Simulation summary

InGaZnO4 in the amorphous state, O atom (neighbours Ga at 1.89 Å (which has 5 O), Zn at 2.11 Å (4 O), In at 2.18 Å (6 O), In at 2.20 Å (6 O)), defect-free, quenched sample 4, 1 eV broadening, energy scale calibrated to ZnO's measured peak by r2SCAN with half a core hole (remark: not checked against measurements; a learned potential made the glass) => O K-edge XAS peak cross-section (1st of 3 peaks) 0.95 Mb, O K-edge XAS peak cross-section (peak 2 of 3) 0.92 Mb, O K-edge XANES peak cross-section (peak 3 of 3) 0.94 Mb
*SiF2I2 → *SiFI2 + *F on the Ni/Si-terminated NiSi(111) facet by RPBE//rev-vdW-DF2 (remark: not checked against measurements) => reaction energy with each species adsorbed separately -1.17 eV
Ti-site-substituted SrTiO3 in the perovskite structure (1 Zr per 4 f.u.), (001) film at +3% biaxial strain, space group P1, pseudocubic axes a ≤ b by LDA (remark: not checked against measurements; for one orientation of the dopants; the cell is polar, so this may be a frozen ferroelectric's response; omits the quantum motion that keeps real SrTiO3 non-polar; includes local shifts around the defects) => ionic polarisation using formal charges 26.7 μC/cm²
diamond cubic silicon (space group Fd-3m, #227), Sb_Si–N_Si pair, charge 0, C3v symmetry, atom: the defect's N, with 3 Si as neighbours by r2SCAN => highest local vibrational mode (LVM) frequency with only this atom allowed to move 615 cm-1, Einstein-oscillator wavenumber ν̃_E for one atom vibrating along its second-stiffest axis in an otherwise rigid lattice 606 cm-1, lowest vibrational wavenumber from the single-atom partial Hessian (all other atoms frozen) 329 cm-1
gas-phase dissociation SeMe⁻ → Se⁻ + CH3 by ωB97M-V//ωB97X-D3(BJ) (remark: not checked against measurements) => 0 K dissociation energy 2.37 eV
the reaction Ti(CH3CH(CH3)O)2* → Ti(CH3CH(CH3)O)(CH3C(CH3)O)* + H* on Al-terminated γ-TiAl(110) by RPBE//rev-vdW-DF2 (remark: may include the slab's own magnetism; the barrier may be too low, as DFT didn't follow the whole path) => transition-state energy relative to the adsorbed reactant 1.06 eV
sublimation Al2(C5H10N)2H4(s) → Al2(C5H10N)2H4(g) (C5H10N has SMILES C1CC[N-]CC1), molecular crystal, space group P21/c, 2 formula units per primitive cell by r2SCAN-D4//rev-vdW-DF2 (remark: the same calculation in rev-vdW-DF2 missed its lab check on differences between like compounds) => E_sub (no ZPE or thermal corrections) 95.6 kJ/mol, enthalpy of sublimation at 298 K 91.0 kJ/mol, dispersion component (D4) of the static energy of sublimation 59.5 kJ/mol
BH3(ads) on clean Mo(110), coverage 0.89 per nm², intact by r2SCAN+rVV10 => E_def(surface) 0.12 eV, adsorbate deformation energy 1.03 eV, interaction energy (E_int) of the distorted fragments, adsorbate and surface -4.33 eV, change in nonlocal dispersion energy on adsorption -0.19 eV, zero-point energy change upon adsorption (ΔZPE) 0.06 eV, maximum adsorbate vibrational wavenumber (harmonic approximation) 2108 cm-1
rock-salt MgO, (001) film at -2% biaxial strain, space group I4/mmm by r2SCAN+rVV10 (remark: not checked against measurements) => calculated energy gap 5.99 eV
complexation of aqueous NbO(OH)3(H2O)2 by C6H6O2 to form NbO(C6H5O2)(OH)2(H2O) plus 2 H2O, ligand, in any protonation state: catecholate by ωB97M-V/SMD//B3LYP-D4 with 12 explicit outer waters plus a DLPNO-CCSD(T) correction found without them (remark: not checked against measurements, and ωB97M-V/SMD's mean absolute error on binding constants is 1.8 log units) => log_10 K (25 °C) 5.2
dissociation of adsorbed CH3CH2C into adsorbed CH3CHC and adsorbed H on the Si-terminated (021) surface of C49-TiSi2 (indexed with a < c < b) by rev-vdW-DF2 => carbon-hydrogen distance in the activated complex (bond being broken) 1.44 angstrom, magnitude of the imaginary vibrational wavenumber at the saddle point, slab kept rigid 806 cm-1, net Bader charge of the adsorbate at the transition state -1.44 e, ΔE_ZPE‡ for the forward reaction -0.16 eV
an N dangling bond (backed by three Ga) near the interface of SiO2 on the polar faces of GaN, 1.1 Å into the GaN from interface 2, the N face, (000-1), of GaN against SiO2 by HSE06 (remark: one site in one model; one charge is only metastable; this method failed its lab check on Si and SiC) => +1/0 CTL relative to the GaN VBM -0.05 eV
amorphous In-Zn oxide (In:Zn = 1:3), Zn atom (neighbours O at 2.00, 2.04, 2.09, 2.11 and 2.37 Å; H at 1.74 Å; nearest metal Zn at 2.78 Å; 1.74 Å from the defect) at interstitial H (charge 0; as H on metal; nearest metals Zn at 1.7 Å, Zn at 1.8 Å, Zn at 2.8 Å, Zn at 2.9 Å and In at 2.9 Å) by r2SCAN (remark: a learned potential made the glass; the structure isn't a minimum in HSE06; this form is never the stable one in HSE06) => spin-up minus spin-down s-electron count in the atomic PAW sphere -0.009 electrons, np↑ − np↓ within the atomic PAW sphere 0.007 electrons, d spin density integrated over the atom's PAW sphere 0.066 electrons
clean molybdenum (110) versus OH-terminated amorphous SiO2 (4.1 OH/nm²), initial uptake of bis(cyclopentadienyl)dihydridomolybdenum after the inhibitor acetylacetone (enol) (100 Pa; a full layer wherever it stays), precursor at 10 Pa by transition-state theory on r2SCAN+rVV10 (no better than guessing on published processes) (remark: this method missed its lab check on sticking probabilities; first steps on ideal surfaces, not a film's selectivity; one patch of a glass that a learned potential made; the limits are for a further step that takes 1 s or no time; the slab has a lower form; this approach missed its lab check on selectivity; uptake on Mo(110) may be too high; uptake on SiO2 may be too high) => lower bound on the base-10 logarithm of the uptake rate on Mo(110) relative to SiO2 at 150 °C -41.2, lower bound on the base-10 logarithm of the uptake rate on Mo(110) relative to SiO2 at 250 °C -29.6, upper bound on log10 of the uptake-rate ratio, Mo(110) to SiO2, at 150 °C -33.7, upper bound on log10 of the uptake-rate ratio, Mo(110) to SiO2, at 250 °C -27.4
gas-phase ligand exchange TiCpCl3 + BH3 → TiHCpCl2 + BH2Cl by ωB97X-D3(BJ) => S(products) − S(reactants) at 298 K and 1 bar 5.6 J/(mol K), vibrational zero-point term in ΔrH 1.1 kJ/mol
TiF5(H2O)²⁻ (aq), octahedral, doublet by B3LYP-D4/C-PCM with no outer waters => shortest Ti–F bond distance 1.926 angstrom, d_max(Ti–F) 2.009 angstrom, Ti–OH₂ distance 2.291 angstrom
gas-phase dissociation Ru(C6H6)(cod)⁺ → Ru(C6H6)⁺ + cod, cod: 1,5-cyclooctadiene by ωB97M-V//ωB97X-D3(BJ) (remark: not checked against measurements) => 0 K dissociation energy 3.57 eV
bare Cu(111) versus methylated amorphous SiO2 (a model of SiOCH), with 2.8 Si-CH3 and 1.4 OH per nm², initial uptake of RuO4 after the inhibitor butanoic acid (100 Pa; a full layer wherever it stays), precursor at 10 Pa by transition-state theory on r2SCAN+rVV10 (no better than guessing on published processes) (remark: this method missed its lab check on sticking probabilities; first steps on ideal surfaces, not a film's selectivity; one patch of a glass that a learned potential made; the slab may have a lower form; this approach missed its lab check on selectivity; uptake on Cu(111) is rough; uptake on SiOCH may be too low) => orders of magnitude by which uptake on Cu(111) is faster than on SiOCH at 150 °C -1.3, orders of magnitude by which uptake on Cu(111) is faster than on SiOCH at 250 °C -1.0
alpha-alumina, Fe_Al, net spin 2 μB at charge +1 and 3 μB at charge 0, in a metastable form at charge 0 by HISS + one-dimensional multiphonon theory with HSE06 coupling (remark: a lower electronic state was found; such values missed their lab check badly, and real capture can be far faster) => direct MPE hole capture cross section at 300 K (initial charge 0) 7.1e-18 cm²
gaseous RuBr(CO)4⁺, cation of: bromotetracarbonylruthenium by ωB97M-V//ωB97X-D3(BJ) => ground-state 2S + 1 value 1
dissociative (e,2e) ionization of gas-phase ZrF4(C2H4) to C2H4⁺ and neutral ZrF4 by r2SCAN-D4//ωB97X-D3(BJ) (remark: not checked against measurements) => 0 K thermochemical threshold energy 10.50 eV
gaseous LuBr, name: lutetium monobromide by B2GP-PLYP-D3(BJ)//ωB97X-D3(BJ) (remark: not checked against measurements) => vertical ionisation energy (VIE) 7.01 eV, IP_ad 6.98 eV
F_Ni defect 0.2 Å beneath the Al/Ni-terminated (110) surface of NiAl, F relaxes off the site by r2SCAN+rVV10 on rescaled rev-vdW-DF2 geometries (remark: the same calculation in rev-vdW-DF2 missed its lab check on pure metals) => substitution energy with F referenced to HF(g) − ½ H2(g) and Ni to ferromagnetic bulk Ni -0.61 eV, seg. energy (ref. like site at depth 4.2 Å, negative favors this site) -2.45 eV
cyclo[CH2CH2CH2CH2CH2CH2CH2CH2]* → cyclo[CH2CH2CH2CH2CH2CH2CH2CH]* + H* on Ir(211) by optB88-vdW//rev-vdW-DF2 (remark: the same calculation in rev-vdW-DF2 missed its lab check) => transition-state energy relative to the adsorbed reactant 0.39 eV, energy of the activated complex relative to the reactant in the gas phase -0.70 eV
the gas-phase ion-pair formation e⁻ + W(OH)2 → W(OH)⁺ + OH⁻ + e⁻ by ωB97M-V//ωB97X-D3(BJ) (remark: not checked against measurements; a ground state's spin is unsure) => 0 K thermochemical threshold energy 11.23 eV
amorphous SiO2 with a surface OH density of 4.1 nm⁻², Si atom (in C3H9O3Si; bonded to 3 O, and to O of the surface) of the adsorbed product of the step O-H* + SiPh(OMe)3 → O-Si(OMe)3* + C6H6, coverage 0.69 per nm² by PBEsol ΔSCF on r2SCAN+rVV10 geometries (remark: not checked against measurements; one small patch, and a learned potential made the glass; the surface is metastable, as it has a lower form; the product may have lower forms) => core-level Si 2p3/2 binding-energy shift (relative to Si bonded to 3 O and C in gaseous SiPh(OMe)3) 1.03 eV
otherwise bare GaN(10-10), reaction SiH3* + H* → SiH2* + H2(g) (elimination from an adsorbed fragment; the group's H leaves with the other site's H) at two bonded surface atoms (Ga-H and N-SiH3), 1.32 nm² cell by rev-vdW-DF2//r2SCAN+rVV10 (remark: not checked against measurements) => barrier height 1.95 eV, reverse barrier height with respect to the products in their adsorbed state 0.05 eV, energetic span of the reaction path, desorption included (largest rise from any state to a later one) 2.09 eV
gas-phase reaction BiH2(SMe) → BiH2 + SMe by a collision-limit estimate on ωB97M-V//PBE0-D3(BJ) (remark: not checked against measurements) => log10(k∞,max/s⁻¹) at 200 °C -4.7, log10(k∞,max/s⁻¹) at 300 °C -0.8, log10(k∞,max/s⁻¹) at 400 °C 1.9
near-interfacial V_O in an amorphous La2O3/SiO2 bilayer, both layers amorphous, 1.8 Å into the amorphous La2O3 from interface 1, total charge 0, reaction: the O vacancy + H2 → 2 H on its cations by RPBE (remark: one path at one site in one model; a lower spin state wasn't relaxed; not checked against measurements) => initial-state energy relative to the isolated neutral site and gas-phase H2 0.48 eV, TS energy referenced to the separated reactants, neutral site and gas-phase H2 0.73 eV
gas-phase dissociative ionization e⁻ + PhPO3H2 → C6H6O3P (SMILES [O]P(=O)(O)c1ccccc1) + H⁺ + 2 e⁻, parent molecule: phenylphosphonic acid by PBE0-D3(BJ)//ωB97X-D3(BJ) (remark: not checked against measurements) => 0 K thermochemical threshold energy 18.22 eV
the gas-phase silylation Si(CH3)3(N(CH3)2) + Si2H6 → CH3Si(CH3)2SiH3 + SiH3N(CH3)2 by PBE0-D3(BJ)//ωB97X-D3(BJ) (remark: not checked against measurements) => enthalpy of activation at 298 K (singlet pathway, from separated reactants) 166.9 kJ/mol
polar orthorhombic (Pca21) ZrO2 with Sn on 12.5% of the cation sites, stress-free, one quasi-random Zr28Sn4O64 cell by r2SCAN+rVV10 (remark: not checked against measurements) => cell parameter a 5.285 angstrom, b-axis lattice constant 5.051 angstrom, c lattice parameter 5.086 angstrom